Computed values

SrTe2 in I4/mcm, tetragonal; rev-vdW-DF2; net spin moment 0.00 μB/atom
Gd3Cu3Sb4 in I-43d, cubic; r²SCAN (remark: the magnetic order is undecided); net spin moment 0.70 μB/atom
V3MoO6 in R3, rhombohedral; r2SCAN+U+rVV10; net spin moment 0.00 μB/atom
thortveitite-type In2Ge2O7 in C2/m; r²SCAN; net spin moment 0.00 μB/atom
Ca3Pd4Ge4 in Immm, orthorhombic; PBEsol; net spin moment 0.00 μB/atom
K2ZnSe2 in Ibam, orthorhombic; r²SCAN; net spin moment 0.00 μB/atom
Sc6Te2Se in C2/m, monoclinic; r²SCAN; net spin moment 0.00 μB/atom
Ti4AgGaC2 in P63/mmc; r²SCAN (remark: the magnetic order is undecided); net spin moment 0.07 μB/atom